CaO2, (001) film, about 14 Å thick, with Sr for the outermost Ca
functional: HISS
ionisation energy: 4.56 eV

rhombohedral Sc2GeS in R-3m, (10-10) slab, 6.4 Å film
functional: r²SCAN
electronic DOS in a window of about ±0.2 eV centered on the Fermi energy: 0.597 states/eV per atom

orthorhombic Co2BaS3 in Cmcm, chlorine substituting for sulfur (4-fold site), 1 in 12
functional: PBEsol
largest single-site spin moment (m_max): 1.295 μB

cubic Al16Pt7Ti6 in Fm-3m, lead substituting for aluminum (13-fold site), 1 in 16
functional: optPBE-vdW
electronic DOS in a window of about ±0.4 eV centered on the Fermi energy: 0.400 states/eV per atom

tetragonal Zn4RuLa2 in P4/nmm, (100) slab, 10.6 Å film
functional: PET-OMat-S (machine-learned potential)
γ_surf: 0.91 J m-2

rhombohedral Ga2Pd4ScMg in R-3m, neutral scandium-on-palladium antisite defect (next to 4 Ga, 3 Mg and 1 Sc), 32-atom cell
functional: r²SCAN
electronic DOS in a window of about ±0.4 eV centered on the Fermi energy: 0.458 states/eV per atom

monoclinic GeSi3C3Sn in Pm, antimony substituting for tin, 1 in 4
functional: HSE06
electronic DOS in a window of about ±0.4 eV centered on the Fermi energy: 0.052 states/eV per atom

monoclinic Cu5Pt in P2/m, (001) slab, 18.7 Å film
functional: PBEsol
γ_surf: 1.76 J m-2

tetragonal Pd3VTi4 in P4/mmm, neutral titanium vacancy (next to 8 Pd and 4 Ti), 32-atom cell
functional: PBEsol
electronic DOS in a window of about ±0.4 eV centered on the Fermi energy: 1.107 states/eV per atom
electron spin polarization in an energy window around EF: 0.02 %

tetragonal Al5Cu2CoRu2 in P4mm, nickel substituting for cobalt, 1 in 4
functional: MS-PBEl
remark: doubtful
electronic DOS in a window of about ±0.4 eV centered on the Fermi energy: 0.359 states/eV per atom
M_tot per cell: 1.632 μB

IrCoAl2 in P4/mmm, (110) surface, 6.2 Å film
functional: HSE06
remark: doubtful
workfunction: 4.80 eV

trigonal ordered GaP0.25As0.75 in P3m1, neutral phosphorus-on-gallium antisite defect (site 7 of 8), 48-atom cell
functional: r²SCAN
M_tot per cell: 0.000 μB
largest single-site spin moment (m_max): 0.000 μB

Ni2Cu3Al3 in P-62m
functional: HSEsol
calculated band gap: 0.00 eV

LiNbO3-type zinc metagermanate
functional: optB86b-vdW
calculated maximum bandgap in the neighbourhood of the Fermi energy: 1.872 eV
calculated gap between the highest occupied and lowest unoccupied levels: 1.872 eV

orthorhombic SnCa2S4 in Pbam
functional: TPSSh
calculated band gap: 1.64 eV
experiment: SnCa2S4 (orthorhombic): band gap 2.32 eV

hexagonal Zr3CN2 in P-6m2, silicon substituting for carbon, 1 in 6
functional: HSE06
substitution energy E_sub: 3.16 eV